First-principles data

* Y-Au compound YAu3 (Pm-3m): DFT-LDA (remark: without LO-TO splitting) highest phonon wavenumber at q = 0 (without LO–TO splitting) 155 cm-1
* rock-salt NbC (Fm-3m), at 3 GPa: GGA-PBEsol (remark: without LO-TO splitting) highest phonon wavenumber at q = 0 (without LO–TO splitting) 552 cm-1 [experimental value: NbC (Fm-3m) at ambient pressure: zone-centre TO phonon = 17 THz, or 567 cm⁻¹ (zone-centre optical mode, TO and LO not distinguished)]
* Ge5Si (Imm2): r²SCAN (remark: without LO-TO splitting) highest phonon wavenumber at q = 0 (without LO–TO splitting) 396 cm-1
* ZrSi5C6 (P3m1): PET-OMat-S (machine-learned potential) (remark: without LO-TO splitting) highest phonon wavenumber at q = 0 (without LO–TO splitting) 880 cm-1
* HgB2CGe (Pmn2_1): PET-OMat-S (machine-learned potential) (remark: without LO-TO splitting) highest phonon wavenumber at q = 0 (without LO–TO splitting) 990 cm-1
* sodium tantalum niobium sulfide Na2TaNbS6 (Fm-3m): PET-MAD-S 1.6+D3(BJ) (machine-learned potential) (remark: without LO-TO splitting) highest phonon wavenumber at q = 0 (without LO–TO splitting) 494 cm-1
* Co-Pd-Pt-Cu compound Co2PdPtCu4 (P4mm): EAM (force field) (remark: without LO-TO splitting) highest phonon wavenumber at q = 0 (without LO–TO splitting) 271 cm-1
* In4PAs3 (Pmm2), biaxially strained by +3.6% in the (001) plane, cell otherwise fixed: PET-OMat-S (machine-learned potential) (remark: without LO-TO splitting) highest phonon wavenumber at q = 0 (without LO–TO splitting) 260 cm-1
* CaF2-type nickel disilicide, [001]–[110] shear strain: +0.75%: GFN1-xTB (tight binding) (remark: without LO-TO splitting) highest phonon wavenumber at q = 0 (without LO–TO splitting) 189 cm-1
* HgMnSSe (P3m1): MACE-MPA-0 (machine-learned potential) (remark: without LO-TO splitting) highest phonon wavenumber at q = 0 (without LO–TO splitting) 259 cm-1
* Nb3TaAs2P2 (Pmm2): PET-OMat-S (machine-learned potential) (remark: without LO-TO splitting) highest phonon wavenumber at q = 0 (without LO–TO splitting) 363 cm-1
* omega-phase titanium: rVV10 (remark: without LO-TO splitting) highest phonon wavenumber at q = 0 (without LO–TO splitting) 220 cm-1